{"formula": "Hf3Rh6ZnGa2", "sg": "Immm", "xc": "vdW-DF-C09", "remark": "doubtful: it includes the strain energy of another functional's geometry", "energy of mixing from HfRh2Zn and HfRh2Ga in the Fm-3m structure [meV/atom]": -2.467}
{"formula": "PbGe5SiC", "sg": "Pmm2", "xc": "DFT (LDA)", "density of states within about 0.4 eV of the Fermi level [states/eV per atom]": 0.121}
{"formula": "PtGe2", "sg": "Fm-3m", "case": "on the lattice of PtSn2", "xc": "BEEF-vdW", "density of states within about 0.2 eV of the Fermi level [states/eV per atom]": 0.598}
{"formula": "YKSe2", "sg": "P-3m1", "case": "on the lattice of YAgSe2", "xc": "LDA (VWN)", "computed smallest direct gap [eV]": 2.076}